Simulation summary

formula	space group	method	states at the Fermi level [per eV per atom]
MgPdPt14	P4/mmm	r2SCAN	1.47